{"compound": "hexagonal HfK₂H₆", "space_group": "P6̄2m", "method": "DFT-r2SCAN", "electron effective mass [electron masses]": 1.52}
{"compound": "NaHgBiS4", "space_group": "I-4", "method": "r²SCAN+SOC", "electron effective mass [electron masses]": 0.48}
{"compound": "rhombohedral AgSr₂As", "space_group": "R3̄m", "method": "DFT-HSE06", "electron effective mass [electron masses]": 0.24}
{"compound": "triclinic PbZrCdO₅", "space_group": "P1̄", "method": "DFT-r2SCAN", "electron effective mass [electron masses]": 0.35}
{"compound": "tetragonal scandium orthoarsenate", "space_group": "I4₁/a", "method": "DFT-PBEsol", "electron effective mass [electron masses]": 0.85}
{"compound": "monoclinic GaInB₃P₅", "space_group": "Cm", "method": "r²SCAN+SOC", "electron effective mass [electron masses]": 0.38}
{"compound": "rhombohedral ScRbSe₂", "space_group": "R3̄m", "method": "TASK", "electron effective mass [electron masses]": 0.86}
{"compound": "rhombohedral NaNCO", "space_group": "R3m", "system": "pressure: 5 GPa", "method": "r²SCAN+rVV10", "electron effective mass [electron masses]": 0.60}
{"compound": "monoclinic InSr₂SbO₆", "space_group": "C2/m", "method": "MS2", "electron effective mass [electron masses]": 0.33}
{"compound": "BaPb2O3", "space_group": "Imma", "method": "DFT-r2SCAN", "remark": "doubtful", "electron effective mass [electron masses]": 0.98}
{"compound": "monoclinic SnLiCsBr₄Cl₂", "space_group": "C2", "method": "r²SCAN+D3(BJ)", "electron effective mass [electron masses]": 1.01}
{"compound": "triclinic CsSiTe₃", "space_group": "P1̄", "method": "r²SCAN+D3(BJ)", "remark": "doubtful", "electron effective mass [electron masses]": 0.55}
{"compound": "trigonal PtBaTeO₆", "space_group": "P312", "method": "DFT-r2SCAN", "electron effective mass [electron masses]": 1.45}
{"compound": "tetragonal ZnBeS₂", "space_group": "P4̄m2", "method": "DFT-r2SCAN", "electron effective mass [electron masses]": 0.41}
{"compound": "tetragonal Al₄InSb₅", "space_group": "I4̄m2", "method": "DFT-HSE06", "remark": "doubtful", "electron effective mass [electron masses]": 0.29}
{"compound": "NaInS2", "space_group": "P3m1", "method": "DFT-r2SCAN", "electron effective mass [electron masses]": 0.22}